Computed values

Al in place of Hf paired with a vacancy of O at the 180° domain wall on (100) in polar orthorhombic (Pca21) HfO2, with the tetragonal pattern reversed and the polar layers in register, charge +1, defect at (0, 0, 0) and (0.25, -0.25, -0.25) of the non-polar parent's cell, 3-fold O site, one defect per 51 Å² of wall, wall moving with oxygen crossing the cation plane; LDA on r²SCAN+rVV10 geometries (remark: not checked against measurements); intrinsic domain-wall motion barrier (no defect) for the same wall area: 0.124 eV
(110) 180° domain wall decorated with a lead vacancy in tetragonal PbTiO3, pseudomorphic to SrTiO3, q = -2, defect coordinates (0, 0, 0) referred to the non-polar parent structure, defect coverage of one per 91 Å² of wall; r²SCAN on r²SCAN+rVV10 geometries (remark: not checked against measurements); intrinsic domain-wall motion barrier (no defect) for the same wall area: 0.353 eV
an interstitial O at the 180° domain wall on (010) in polar orthorhombic (Pca21) Hf0.5Zr0.5O2, with the tetragonal pattern reversed and the polar layers in register, which is locally Pbca, cations ordered in planes that alternate along c, charge -2, defect at (0, 0, 0.5) of the non-polar parent's cell, one defect per 53 Å² of wall, wall moving with oxygen crossing the cation plane; HSE06 on r²SCAN+rVV10 geometries (remark: not checked against measurements); intrinsic domain-wall motion barrier (no defect) for the same wall area: 0.849 eV
an interstitial O at the 180° domain wall on (010) in polar orthorhombic (Pca21) HfO2, with the tetragonal pattern reversed and the polar layers in register, which is locally Pbca, charge -2, defect at (0, 0, 0.5) of the non-polar parent's cell, one defect per 53 Å² of wall, wall moving with oxygen crossing the cation plane; LDA on r²SCAN+rVV10 geometries (remark: not checked against measurements); intrinsic domain-wall motion barrier (no defect) for the same wall area: 0.840 eV